First-principles data

MgPbSn2Te4 (P2/m) | r2SCAN+SOC | volume 31.6 Å³ per atom